{"compound": "Au6Ga2Sn", "space_group": "C2/m", "method": "r2SCAN meta-GGA", "(ρλ)_max (worst transport axis) [×10⁻¹⁶ Ω m²]": 17.4}
{"compound": "CoIr5", "space_group": "C2/m, No. 12", "method": "r2SCAN meta-GGA", "net magnetic moment μ [μB per atom]": 0.00}
{"compound": "Ti6RhSe2", "space_group": "P-62m, No. 189", "method": "r2SCAN meta-GGA", "partial DOS of Ti 3d states at EF per eV and Ti atom": 0.76, "partial DOS of Rh 4d states at EF per eV and Rh atom": 0.25, "partial DOS of Se 4p states at EF per eV and Se atom": 0.033}
{"compound": "SrRuO3", "space_group": "C2/m", "method": "r2SCAN meta-GGA", "electron effective mass mn* (density of states) [mₑ]": 6.8, "effective conduction band density of states (300 K) [cm^-3]": 4.4e+20, "energy separation between the two lowest conduction bands [eV]": 0.00, "hole mass [mₑ]": 2.2, "effective hole mass for density of states calculations [mₑ]": 8.1, "effective density of states at the valence band edge at room temperature [cm^-3]": 5.8e+20}
{"compound": "TiV2Mo6", "space_group": "C2/m", "method": "r2SCAN meta-GGA", "imaginary dielectric function ε2 (interband only) at 0.5 eV": 111, "imaginary dielectric function ε2 (interband only) at 0.75 eV": 82, "imaginary dielectric function ε2 (interband only) at 1 eV": 52, "imaginary dielectric function ε2 (interband only) at 1.25 eV": 40, "imaginary dielectric function ε2 (interband only) at 1.5 eV": 35, "imaginary dielectric function ε2 (interband only) at 2 eV": 30}
{"compound": "LaAu6Al4", "space_group": "P-6m2, No. 187", "method": "r2SCAN meta-GGA", "D(EF) [per eV per atom]": 0.35}
{"compound": "RaCuSF", "space_group": "P4/nmm", "method": "HSE06 hybrid DFT", "theoretical smallest direct gap [eV]": 2.65, "theoretical Eg (with SOC) [eV]": 2.63, "theoretical Eg^dir (with SOC) [eV]": 2.63}
{"compound": "Mo3Mn3B4", "space_group": "Amm2", "method": "r2SCAN meta-GGA", "shortest B–B bond length [Å]": 1.79, "Mn–B nearest-neighbor distance [Å]": 2.23, "Mo–B nearest-neighbor distance [Å]": 2.31}
{"compound": "MnAgAuZn", "space_group": "F-43m", "method": "r2SCAN meta-GGA", "Mn 3d electron count per atom (filled states)": 5.5, "Mn 3d-band center vs. EF (occupied states) [eV]": -3.50, "Ag 4d electron count per atom (filled states)": 9.8, "Ag 4d-band center vs. EF (occupied states) [eV]": -5.39, "Au 5d electron count per atom (filled states)": 9.7, "Au 5d-band center vs. EF (occupied states) [eV]": -5.18}
{"compound": "Ba2MgGa3Al4", "space_group": "P-4m2", "method": "r2SCAN meta-GGA", "partial DOS of Ba 5d states at EF per eV and Ba atom": 0.27, "partial DOS of Ga 4s states at EF per eV and Ga atom": 0.025, "partial DOS of Ga 4p states at EF per eV and Ga atom": 0.17, "partial DOS of Al 3p states at EF per eV and Al atom": 0.22}
{"compound": "BaTiSe3 (barium titanium selenide)", "space_group": "P6_3/mmc, No. 194", "method": "r²SCAN+rVV10", "remark": "elastically unstable", "elastic modulus c11 [GPa]": 80.9, "elastic modulus c12 [GPa]": 35.4, "elastic modulus c13 [GPa]": 21.0, "elastic modulus c33 [GPa]": 104, "elastic modulus c44 [GPa]": -5.7}
{"compound": "Ba2YNbO6 (barium yttrium niobate)", "space_group": "Pn-3, No. 201", "method": "r2SCAN meta-GGA", "mean Bader effective charge QB of Ba [e]": 1.59, "mean Bader effective charge QB of Y [e]": 2.21, "mean Bader effective charge QB of Nb [e]": 2.87, "mean Bader effective charge QB of O [e]": -1.38}